TiMoCo6 in #123, iron atom occupying a cobalt lattice site (next to 8 Co, 2 Mo and 2 Ti), 1 of 24 replaced by DFT-PBEsol → substitution energy 0.22 eV
CaF2 in #225, tungsten atom occupying a calcium lattice site, 1 of 8 replaced by DFT (LDA) (remark: doubtful: it includes the strain energy of another functional's geometry) → substitution energy 12.06 eV
half-Heusler HfRhAs in F-43m, Sc substituting for Hf, 1 in 8 by DFT (LDA) → substitution energy 0.04 eV
Sr2Fe3O3S2 in #55, nitrogen atom occupying a sulfur lattice site, 1 of 8 replaced by DFT-PBEsol → substitution energy 2.54 eV
Cd3HgZn2S6 in #156, tellurium atom occupying a sulfur lattice site (site 5 of 6), 1 of 18 replaced by DFT-PBEsol → substitution energy 0.50 eV
HfPd3Ga2 in #164, copper atom occupying a palladium lattice site (next to 7 Ga, 1 Hf and 6 Pd), 1 of 18 replaced by r2SCAN+SOC (remark: doubtful: it includes the strain energy of another functional's geometry) → substitution energy 1.19 eV
ZrTaV2Ge2 in #99, titanium atom occupying a zirconium lattice site, 1 of 4 replaced by mBEEF (remark: doubtful: it includes the strain energy of another functional's geometry) → substitution energy 0.37 eV
TaCo4Cu in #216, iron atom occupying a copper lattice site, 1 of 4 replaced by DFT (LDA) (remark: doubtful: it includes the strain energy of another functional's geometry) → substitution energy 0.08 eV